Formula  Space group  Case  Theory  Remark  Result
c-boron nitride  -  complex formed by S substituting for N and interstitial H, charge +1, spin 1/2, about Cs symmetry, nucleus: B with 1 H at 1.34 Å, 2 N at 1.46 Å and 1 S at 1.72 Å, with the most spin  r²SCAN on HSE06 geometries  this charge is never the stable one; in a test radical the isotropic part was over 25% off the all-electron value  isotropic ¹¹B hyperfine coupling a 87.4 MHz; axial ¹¹B hyperfine coupling b (A∥ = a + 2b) 45.9 MHz
amorphous oxide of Ga and Zn in the atomic ratio 1:2  -  Zn atom (bonded to 4 O; 2.17 Å from the defect) at an O vacancy (charge +2; the missing O was bonded to 1 Ga and 2 Zn; nearest metals Zn at 2.0 Å, Ga at 2.0 Å, Zn at 2.2 Å, Ga at 3.2 Å and Zn at 3.2 Å)  r2SCAN  not checked against measurements; a learned potential made the glass; includes a lasting rearrangement of the glass; without the cell's charged background, about 0.2 eV higher per unit of positive charge; with the core hole its sign may differ  initial-state Zn 1s binding-energy shift (relative to its element's mean in the defect-free film) -0.01 eV; initial-state Zn 1s binding-energy shift (relative to the same atom without the defect) 0.04 eV
amorphous Al3O3N  -  reaction Al-O + H2 → Al-H + H-O of one molecule with one Al-O bond, at one 1.79 Å bond picked as typical, with the attacked Al bonded to 2 O and 2 N, and the leaving O to 3 Al at angles of 119° and 139° to the bond  transition-state theory on r²SCAN+rVV10  not checked against measurements; a learned potential made the glass; other bonds change too; the search is unsure in glasses with a metal; includes the molecule's move from another atom, where it may react more easily; rough, as the saddle's unstable mode wasn't resolved; the attacked bond doesn't fully break; no tunnelling or back reaction  log10 of the rate constant in s⁻¹ (once the molecule is beside the bond, 400 °C) 0.9; log10 of the rate constant in s⁻¹ (once the molecule is beside the bond, 900 °C) 6.0
an extra Co atom in amorphous silicon oxycarbide with 9% C and no H  -  charge -1, Fermi level at mid-gap, mean over cells' lowest sites  DD-PBE0 on r²SCAN geometries  not checked against measurements; the glass is a bond-switching model  solution energy (against a free Co atom) 0.11 eV
amorphous In-Zn oxide (In:Zn = 2:1)  -  O atom (of a hydroxyl; neighbours In at 2.17 Å (which has 6 O), In at 2.23 Å (6 O); H at 0.986 Å; 0.99 Å from the defect) at interstitial H (charge -1; as a hydroxyl; nearest metals Zn at 2.5 Å, In at 2.6 Å, In at 2.6 Å, Zn at 2.7 Å and In at 2.9 Å)  HSE06 on r²SCAN geometries  such values missed their lab check; a learned potential made the glass; it may ionize in a larger cell; metals trap two of the electrons, and in HSE06 such forms are almost never as stable as charge +1; includes a lasting rearrangement of the glass  quadrupole coupling C_Q of ¹⁷O -5.00 MHz; field-gradient asymmetry η 0.73
dissociation of adsorbed Zr(CH3CH(CH2)CH3)I3 into adsorbed ZrI3 and adsorbed CH3CH(CH2)CH3 on Al-terminated D023-ZrAl3(110)  -  -  RPBE//rev-vdW-DF2  close to its periodic image, so may depend on the cell's size  activation barrier from the adsorbed reactant 0.42 eV
cyclo-CCHCHCHCHCH_ads at the Ir(100) surface  -  -  rev-vdW-DF2  this method missed its lab check  formation energy (against CH4(g) and H2(g)) 4.56 eV
amorphous oxide of In and Ga in the atomic ratio 1:2  -  O atom (neighbours Ga at 1.80 Å (which has 4 O), Ga at 1.87 Å (5 O), In at 2.19 Å (6 O); 2.49 Å from the defect) at an O vacancy (charge +2; the missing O was bonded to 2 In and 2 Ga; nearest metals In at 2.1 Å, Ga at 2.4 Å, Ga at 2.5 Å, In at 2.5 Å and Ga at 3.6 Å), broadening = 1 eV, energy calibrated to expt. ZnO peak  r²SCAN with half a core hole  not checked against measurements; a learned potential made the glass  peak cross-section of the O K-edge absorption (1st of 3 peaks) 1.15 Mb; peak cross-section of the O K-edge absorption (2nd of 3 peaks) 0.69 Mb; peak cross-section of the O K-edge absorption (3rd of 3 peaks) 0.53 Mb
α-quartz SiO2(0001) with 9.7 geminal silanols per nm²  -  C atom (in C2H6In; bonded to 3 H and In; one of 2 alike) of the adsorbed product of the step O-H* + InMe3 → O-InMe2* + CH4, coverage 0.70 per nm²  r²SCAN on r²SCAN+rVV10 geometries  the product may have lower forms  Bader charge of C (ground state) -0.37 e; Bader charge of C (with the core hole, counting its charge) -1.19 e; adsorbate's gain of Bader electrons with the core hole (which overstates the charge transfer) 0.11
O2 adsorbed on the (111) surface of Rh precovered with 2.5 Me-amd per nm²  -  1.57 nm² cell, Me-amd: N,N'-dimethylacetamidinate  rev-vdW-DF2  this method missed its lab check on clean surfaces  adsorption energy (negative if bound) -2.00 eV
A-lanthana  -  complex formed by N substituting for O and Si substituting for La, charge +2, at a 4-fold site of O, C1 symmetry, local vibrational mode: the 3rd highest of 5  RPBE at r²SCAN's lattice  its lab check passed, but had no case like this  harmonic wavenumber 774 cm-1
oxygen vacancy with incorporated sulfur near the interface between amorphous SiO2 and the amorphous InGaZnO4 beneath it  -  in the amorphous InGaZnO4, 0.7 Å away from interface 2  HSE06  one site in one model; a lower structure may be missing; not checked against measurements  passivation reaction energy (negative if exothermic) exchanging atoms with orthorhombic S8 (Fermi level at mid-gap of amorphous InGaZnO4) 0.86 eV; passivation reaction energy (negative if exothermic) from H2S, releasing H2 (Fermi level at mid-gap of amorphous InGaZnO4) 1.29 eV
reaction IrF6* → IrF5* + F* on Si-terminated IrSi(011) (axes b < a < c) precovered with 7.6 CH3 per nm²  -  supercell area of 1.57 nm²  rev-vdW-DF2  this method missed its lab check on clean surfaces' barriers; the layer rearranges into a higher form than its reference, and a lower one may exist; any barrier to entering the layer is left out  energy of the transition state relative to the gas-phase reactant -2.75 eV
wurtzite aluminum nitride  -  complex formed by B substituting for Al and Mg substituting for Al, charge -1, atom: Mg with 4 N at 2.01 to 2.07 Å, part of the defect  r²SCAN ΔSCF  such values missed their lab check, which had only other elements; the frozen core may make Mg's shifts 10 to 20% too large  core-level Mg 2p binding-energy shift (relative to Mg on Al's site at charge -1) 0.11 eV; initial-state part of the Mg 2p shift (relative to Mg on Al's site at charge -1) 0.13 eV; final-state (screening) part of the Mg 2p shift (relative to Mg on Al's site at charge -1) -0.02 eV
zinc-blende gallium arsenide  F-43m, cubic  complex formed by a Ga-on-As antisite and a Ga-on-As antisite, charge 0, spin 1, about Cs symmetry, nucleus: Ga with 3 As at 2.44 to 2.52 Å and 1 Ga at 2.56 Å, 2.56 Å from the atom with the most spin, mean of 2 alike  PBEsol on HSE06 geometries  the ground state is unsure; not a gapped ground state in this method; the isotropic part lacks core polarization  isotropic ⁶⁹Ga hyperfine coupling a 21.6 MHz; axial ⁶⁹Ga hyperfine coupling b (A∥ = a + 2b) 3.34 MHz
aqueous-phase reaction of OH⁻ with SiH(SiH3)F-SiH3 (Si cluster model) that breaks the Si-Si bond  -  3 extra explicit H2O, [etchant] = 1 M, associative pathway  ωB97M-V/SMD//B3LYP-D4  this method missed its lab check  Gibbs energy barrier at 25 °C (largest rise from the reactants or any minimum reached first) 30.0 kJ/mol; log10 of the Eyring rate per bond in s⁻¹ (25 °C, 1 mol/L of etchant) 7.5; log10 of the second-order Eyring rate constant per bond in L mol⁻¹ s⁻¹ (25 °C, dilute limit) 7.5
Pt2Si (diplatinum silicide)  I4/mmm, tetragonal  -  PBEsol on rescaled r²SCAN geometries  -  bulk density of states at the Fermi level 0.248 states/(eV atom)
Ta3N5  Cmcm  interstitial Pd, with the pure elements as reservoirs  rev-vdW-DF2 with HSE06 band edges  a lower state may be missing; not checked against measurements  formation energy with Fermi level in mid gap 0.93 eV; most stable charge with Fermi level in mid gap 2 e
hydroxylated monoclinic ZrO2(-111), with 4.5 bridging OH per nm²  -  Cl atom (bonded to Ta; accepting 2 H bonds from O; one of 3 alike) of intact adsorbed TaCl5, coverage 0.75 per nm²  HSE06 ΔSCF on r²SCAN+rVV10 geometries  its lab check passed, but had no case like this; a bond of the surface opens  core-level Cl 2p3/2 binding energy (from the vacuum level of the adsorbate-free surface, calibrated to one measured line) 203.72 eV
glassy AlOF  -  ligand transfer F* + AlCl2(CH3) → Cl* + AlFCl(CH3), which hands Cl to a top Al atom (originally bonded to 4 F and 2 O), 1.39 nm² supercell  RPBE//r²SCAN+rVV10  not checked against measurements; one site of one small amorphous model; the starting site has a lower form  adsorption energy before reaction (negative if bound) -0.44 eV; reaction energy (from the separated reactants to the separated products) 0.20 eV; reaction energy (from the separated reactants to the adsorbed products, before desorption) 0.29 eV; desorption energy of the gaseous product -0.09 eV
Ta_Hf-doped HfS2 (P-3m1) at 11.1% site fraction, 1.7×10²¹ Ta/cm³  -  layered bulk crystal, periodic neutral dopants, pristine r2SCAN+rVV10 cell, no SOC  LAK on r²SCAN+rVV10 geometries  not checked against measurements  Fermi level above the conduction band edge (undoped host with as many electrons in rigid bands) 0.179 eV; density of states at the Fermi level (undoped host with as many electrons in rigid bands) 1.6e+22 per eV per cm³
amorphous SiOCN with 11% H (modelled as Si40O40N18C10H14)  -  reaction Si-O + CH3OH → Si-OCH3 + H-O of one molecule with one Si-O bond, at one 1.63 Å bond picked for a low transition state, with the attacked Si bonded to 4 O, and the leaving O to 2 Si at an angle of 144° to the bond  PBE0-D3(BJ) on r²SCAN+rVV10 geometries  the same calculation in r2SCAN+rVV10 missed its lab check on reaction energies; the glass is a bond-switching model  reaction energy (from the free gas and the empty glass, negative if favourable) -0.72 eV
β-gallium(III) oxide  C2/m, monoclinic  W substituting for Ga, charge 0, spin 3/2, on the Ga site with 6 O at a mean 2.00 Å, about Cs symmetry, nucleus: Ga with 4 O at 1.82 to 1.86 Å, 3.4 Å from the atom with the most spin, mean of 2 alike  r²SCAN on HSE06 geometries  -  quadrupole coupling eQVzz/h of ⁶⁹Ga 18.5 MHz; net spin on the atom (in its Voronoi cell) 0.008 electrons
diamond (111) (H-terminated apart from the reacting site)  -  reaction SiH2(g) → SiH2* (addition to dangling bonds; one Si atom bonds to the bare site) at a bare C atom, neighbouring C capped by H, 0.88 nm² simulation cell  HSE06-D3(BJ)//r²SCAN+rVV10  not checked against measurements; a structure isn't fully relaxed  reaction energy (from the separated reactants to the product) -2.81 eV